{"compound": "polar orthorhombic (Pca21) ZrO2 with Al on 12.5% of the cation sites and compensating vacancies on 3.12% of the O sites, with the dopants filling adjacent cation planes in turn, normal to the polar phase's b axis", "system": "stress-free, Zr28Al4O62 cell", "method": "r2SCAN+rVV10", "remark": "not checked against measurements; the polar phase is strongly distorted", "mean electronic dielectric constant": 4.80}
{"compound": "Gd–Ge co-doped polar o-phase Hf0.5Zr0.5O2 (Pca2_1) with Gd on 12.5% and Ge on 6.25% of cation sites, compensated by vacancies on 3.12% of O sites", "system": "stress-free, one quasi-random Hf13Zr13Gd4Ge2O62 cell", "method": "DFT (LDA)", "remark": "not checked against measurements", "mean electronic dielectric constant": 5.14}
{"compound": "P42/nmc tetragonal ZrO2, Sr on 3.12% of cation sites, compensating O vacancies on 1.56% of O sites", "system": "clamped to the polar phase's (111) plane at -3% biaxial strain, in its own lowest orientation, one quasi-random Zr31SrO63 cell", "method": "r2SCAN+rVV10", "remark": "not checked against measurements; the tetragonal cell is distorted, and is tetragonal only on average", "mean electronic dielectric constant": 4.89}
{"compound": "aluminum-doped tetragonal ZrO2 (P42/nmc), 6.25% of cation sites, with O vacancies on 1.56% (compensating) plus 3.12% (uncompensated) of O sites", "system": "stress-free, one quasi-random Zr30Al2O61 cell", "method": "DFT-PBEsol", "remark": "not checked against measurements", "mean electronic dielectric constant": 6.00}
{"compound": "ZrO2 with the monoclinic P21/c structure, Sb acceptors on 6.25% of the cation sublattice, O-site vacancies (1.56%) providing charge compensation", "system": "stress-free, one quasi-random Zr30Sb2O63 cell", "method": "r2SCAN+rVV10", "remark": "not checked against measurements", "mean electronic dielectric constant": 5.02}
{"compound": "polar orthorhombic (Pca21) ZrO2 with N on 3.12% of the anion sites and compensating vacancies on 1.56% of the O sites", "system": "stress-free, Zr32O61N2 cell", "method": "DFT (LDA)", "remark": "not checked against measurements", "mean electronic dielectric constant": 5.59}
{"compound": "monoclinic (P21/c) Hf0.5Zr0.5O2 with Ba on 6.25% of the cation sites and Ta on 12.5% of the cation sites", "system": "stress-free, one quasi-random Hf13Zr13Ta4Ba2O64 cell", "method": "DFT (LDA)", "remark": "not checked against measurements", "mean electronic dielectric constant": 5.26}
{"compound": "polar orthorhombic (Pca21) HfO2 with Pb on 9.38% of the cation sites and compensating vacancies on 4.69% of the O sites", "system": "stress-free, one quasi-random Hf29Pb3O61 cell", "method": "DFT-PBEsol", "remark": "not checked against measurements", "mean electronic dielectric constant": 5.34}
{"compound": "P42/nmc tetragonal ZrO2, Gd on 6.25% of cation sites, compensating O vacancies on 1.56% of O sites", "system": "clamped to the polar phase's (001) plane at +3% biaxial strain, in its own lowest orientation, one quasi-random Zr30Gd2O63 cell", "method": "DFT-PBEsol", "remark": "not checked against measurements; the tetragonal cell is distorted, and is tetragonal only on average", "mean electronic dielectric constant": 5.23}
{"compound": "FE-phase HfO2 (Pca21) with [Al] = 12.5% of cation sites, compensating [V_O] = 3.12% of O sites and the dopants filling consecutive cation c-planes one by one", "system": "stress-free, Hf28Al4O62 cell", "method": "DFT-PBEsol", "remark": "not checked against measurements", "mean electronic dielectric constant": 4.88}
{"compound": "t-phase ZrO2 (P42/nmc) doped with 12.5% Ta (cation-site basis) and 6.25% N (anion-site basis)", "system": "stress-free, one quasi-random Zr28Ta4O60N4 cell", "method": "DFT-PBEsol", "remark": "not checked against measurements", "mean electronic dielectric constant": 5.85}
{"compound": "P42/nmc tetragonal Hf0.5Zr0.5O2, Ca on 6.25% of cation sites, compensating O vacancies on 3.12% of O sites", "system": "clamped to the polar phase's (001) plane at -2% biaxial strain, in its own lowest orientation, one quasi-random Hf15Zr15Ca2O62 cell", "method": "r2SCAN+rVV10", "remark": "not checked against measurements; the tetragonal cell is distorted, and is tetragonal only on average", "mean electronic dielectric constant": 4.80}
{"compound": "P42/nmc tetragonal Hf0.5Zr0.5O2, La on 6.25% of cation sites, compensating O vacancies on 1.56% of O sites", "system": "clamped to the polar phase's (111) plane at +1% biaxial strain, in its own lowest orientation, one quasi-random Hf15Zr15La2O63 cell", "method": "DFT (LDA)", "remark": "not checked against measurements; the tetragonal cell is distorted, and is tetragonal only on average", "mean electronic dielectric constant": 5.29}
{"compound": "tetragonal (P42/nmc) Hf0.5Zr0.5O2 with Y on 6.25% of the cation sites, Gd on 6.25% of the cation sites and compensating vacancies on 3.12% of the O sites", "system": "stress-free, one quasi-random Hf14Zr14Y2Gd2O62 cell", "method": "r2SCAN+rVV10", "remark": "not checked against measurements; the tetragonal cell is distorted, and is tetragonal only on average; nearer to cubic than to tetragonal", "mean electronic dielectric constant": 4.82}
{"compound": "polar orthorhombic (Pca21) Hf0.5Zr0.5O2 with Co on 6.25% of the cation sites and compensating vacancies on 3.12% of the O sites", "system": "stress-free, one quasi-random Hf15Zr15Co2O62 cell", "method": "DFT-PBEsol", "remark": "not checked against measurements; the gap is narrow, which makes responses unsure", "mean electronic dielectric constant": 5.39}
{"compound": "P21/c monoclinic phase of Hf0.5Zr0.5O2 with Sc dopants on 6.25% of cation sites and Ta co-dopants on 6.25%", "system": "stress-free, one quasi-random Hf14Zr14Sc2Ta2O64 cell", "method": "DFT-PBEsol", "remark": "not checked against measurements", "mean electronic dielectric constant": 5.18}